DFT results

formula, system, method, remark, "lower bound on the uptake rate on Cu(111) relative to that on Ta2O5 at 150 °C, as log10", "lower bound on the uptake rate on Cu(111) relative to that on Ta2O5 at 250 °C, as log10", "lower bound on the uptake rate on Cu(111) relative to that on Ta2O5 at 350 °C, as log10", "upper bound of log_10(r_Cu(111)/r_Ta2O5), r = uptake rate, at 150 °C", "upper bound of log_10(r_Cu(111)/r_Ta2O5), r = uptake rate, at 250 °C", "upper bound of log_10(r_Cu(111)/r_Ta2O5), r = uptake rate, at 350 °C"
bare Cu(111) versus amorphous Ta2O5 with 4.7 OH per nm², "initial uptake of HfCl4 after the inhibitor butylphosphonic acid (100 Pa; a full layer wherever it stays), precursor at 10 Pa", transition-state theory on rev-vdW-DF2//r2SCAN+rVV10 (no better than guessing on published processes), "this method missed its lab check on sticking probabilities; first steps on ideal surfaces, not a film's selectivity; one patch of a glass that a learned potential made; the limits are for a further step that takes 1 s or no time; the slab has a lower form; this approach missed its lab check on selectivity; uptake on Cu(111) is rough; uptake on Ta2O5 may be too low", -6.1, -7.2, -7.9, 0.4, 0.6, 0.7